Formula & Space group & System & Method & Remark & Result \\
\hline
(11$\bar{2}$0)-oriented hexagonal Ru$_{3}$Ir surface & P$\bar{6}$m2 & thickness t = 8.1 Å & PBEsol & - & N(E) within ~0.2 eV of E$_{F}$ 1.438 states/eV per atom \\
La3Bi2Te & P-3m1 & - & PBEsol & - & N(E) within ~0.2 eV of E$_{F}$ 0.408 states/eV per atom; polycrystalline shear modulus in the Voigt-Reuss-Hill approximation 29.14 GPa; Young's modulus (Voigt–Reuss–Hill average) 74.41 GPa; second-order elastic constant C$_{11}$ 93.95 GPa; second-order elastic constant C$_{12}$ 28.75 GPa; second-order elastic constant C$_{13}$ 44.88 GPa \\
Ru3CoAl4 & I4/mmm & (100) surface, 8.3 Å film & PBEsol & - & N(E) within ~0.2 eV of E$_{F}$ 0.942 states/eV per atom \\
(11$\bar{2}$0)-oriented hexagonal Hf$_{4}$GaGeC$_{2}$ surface & P$\bar{6}$m2 & thickness t = 4.9 Å & PBEsol & - & N(E) within ~0.2 eV of E$_{F}$ 0.706 states/eV per atom \\
orthorhombic ScGe$_{3}$ & Cmcm & - & HSE06 & - & N(E) within ~0.2 eV of E$_{F}$ 0.283 states/eV per atom \\
(110)-oriented tetragonal W$_{4}$Ir$_{5}$Zn surface & P4/mmm & thickness t = 7.8 Å & r2SCAN & - & N(E) within ~0.2 eV of E$_{F}$ 0.781 states/eV per atom \\
monoclinic La$_{2}$PtSi$_{2}$ & C2/m & - & PBEsol & - & N(E) within ~0.2 eV of E$_{F}$ 0.587 states/eV per atom; polycrystalline shear modulus in the Voigt-Reuss-Hill approximation 41.40 GPa; Young's modulus (Voigt–Reuss–Hill average) 106.1 GPa; Voigt-Reuss-Hill Poisson ratio ν$_{VRH}$ 0.281; polycrystalline longitudinal sound velocity 4.195 km/s; transverse sound velocity v$_{t}$ of the polycrystalline aggregate 2.314 km/s \\
Sr$_{2}$Ir & - & (110)-oriented film, thickness ≈ 8 Å, Pt substituted for the outermost Ir & HSE06 & doubtful & N(E) within ~0.2 eV of E$_{F}$ 0.493 states/eV per atom \\
(101)-oriented tetragonal Hf$_{8}$Sn surface & I4/mmm & thickness t = 7.8 Å & PBEsol & - & N(E) within ~0.2 eV of E$_{F}$ 1.254 states/eV per atom \\
(001)-oriented tetragonal Rh$_{2}$Zn surface & I4/mmm & thickness t = 16.4 Å & v2-sregTM & - & N(E) within ~0.2 eV of E$_{F}$ 1.556 states/eV per atom \\
BaMgAl2Si & Imm2 & - & rev-vdW-DF2 & - & N(E) within ~0.2 eV of E$_{F}$ 0.301 states/eV per atom \\
CoPtGe4 & R-3m & (11-20) surface, 6.1 Å film & HSE06 & - & N(E) within ~0.2 eV of E$_{F}$ 0.411 states/eV per atom \\
(100)-oriented monoclinic Ag$_{5}$Al$_{3}$ surface & C2/m & thickness t = 4.6 Å & r2SCAN+SOC & - & N(E) within ~0.2 eV of E$_{F}$ 0.364 states/eV per atom \\
SnHgS2 & P-1 & - & r2SCAN & - & N(E) within ~0.2 eV of E$_{F}$ 0.324 states/eV per atom \\
(101)-oriented tetragonal Ti$_{5}$GeSb$_{2}$ surface & I4/mcm & thickness t = 4.6 Å & HSE06 & - & N(E) within ~0.2 eV of E$_{F}$ 0.563 states/eV per atom \\
TiCu$_{2}$ & - & (10$\bar{1}$0)-oriented film, thickness ≈ 7 Å, Ag substituted for the outermost Cu & PBEsol & - & N(E) within ~0.2 eV of E$_{F}$ 0.990 states/eV per atom \\